## Sc2GaAlN4 in Cm
DFT (LDA) results
average volume per atom: 9.9 Å³ per atom